[r²SCAN] vanadium tetraphosphide (C2/c): elastic constant (C44) = 19.6 GPa, elastic constant (C55) = 71.7 GPa, elastic constant (C66) = 108 GPa, elastic constant (C15) = 23.3 GPa, elastic constant (C25) = -0.7 GPa, elastic constant (C35) = 34.9 GPa
[r²SCAN] Ag1 Dy1 Sb2 (P4/nmm): plasma frequency = 4.54 eV, rms Fermi velocity = 8.24 ×10⁵ m/s, resistivity times mean free path = 22.8 ×10⁻¹⁶ Ω m², lowest plasma frequency = 2.08 eV, highest plasma frequency = 5.37 eV, resistivity times mean free path along best axis = 17.0 ×10⁻¹⁶ Ω m²
[r²SCAN] Cr1 Mn1 Nb2 (P4/mmm): colour CIELAB (L*) = 81, colour CIELAB (a*) = -1, colour CIELAB (b*) = -2, colour CIELAB (C*) = 2
[r²SCAN] Ca7CuPt2O12 (C2): mean spins with what they induce (Cu) = 1 μB
[HSE] TlMnFeCl5 (P-1): calculated band gap = 3.48 eV
[r²SCAN] Li1 O1 S1 Sc1 (P21/c): mean Bader charge (Li) = 0.89 e, mean Bader charge (Sc) = 1.99 e, mean Bader charge (O) = -1.42 e, mean Bader charge (S) = -1.46 e
[r2SCAN+U] Ca3 Fe7 O24 Si6 (P1): hole mass (along [111]) = 12 m_e
[r2SCAN+U] Co1 Cs1 O2 (Cmce): electron effective mass = 38.00 electron masses
[r2SCAN+rVV10] Au2 Se4 Sn1 Sr1 (I222): elastic constant (C11) = 69.4 GPa, elastic constant (C12) = 17.1 GPa, elastic constant (C13) = 30.9 GPa, elastic constant (C22) = 47.4 GPa, elastic constant (C23) = 21.9 GPa, elastic constant (C33) = 32.6 GPa
[r²SCAN] Hf1 P5 Y4 (I4/mmm): interband ε2 (0.5 eV) = 2.4, interband ε2 (0.75 eV) = 1.4, interband ε2 (1 eV) = 1.8, interband ε2 (1.25 eV) = 4.8, interband ε2 (1.5 eV) = 8.0, interband ε2 (2 eV) = 10
[r²SCAN] Al2 Cu4 Mg1 Ti1 (P4/mmm): bulk modulus = 123 GPa
[r²SCAN] Al4 Co3 Ti8 (P-4m2): magnetic moment = 0.35 μB per atom
[r²SCAN] Ag2 Au1 Zn6 (C2/m): colour CIELAB (L*) = 90, colour CIELAB (a*) = 4, colour CIELAB (b*) = 7, colour CIELAB (C*) = 8
[r²SCAN] Li2EuSiO4 (P3121): mean Bader charge (Li) = 0.89 e, mean Bader charge (Eu) = 1.58 e, mean Bader charge (Si) = 3.29 e, mean Bader charge (O) = -1.66 e
[r²SCAN] Ga3 La1 Zn3 (P21/m): elastic constant (C11) = 88.7 GPa, elastic constant (C12) = 48.3 GPa, elastic constant (C13) = 49.3 GPa, elastic constant (C22) = 126 GPa, elastic constant (C23) = 62.8 GPa, elastic constant (C33) = 137 GPa
[r²SCAN] Ag1 Cu2 Y2 (P4/mbm): elastic constant (C11) = 91.3 GPa, elastic constant (C12) = 74.3 GPa, elastic constant (C13) = 64.9 GPa, elastic constant (C33) = 95.4 GPa, elastic constant (C44) = 15.5 GPa, elastic constant (C66) = 24.9 GPa